free-standing Hf0.5Zr0.5O2 slab (parent phase: non-polar orthorhombic Pbcn, orientation: (010), cation layers: 2), indices in the a, b, c = 4.9, 5.7, 5.2 Å setting, Hf/Zr alternating plane by plane, adsorbate-free
functional: LDA on r²SCAN+rVV10 geometries
remark: not checked against measurements
energy of the parent bulk crystal relative to the bulk monoclinic (P21/c) phase: 194.4 meV per cation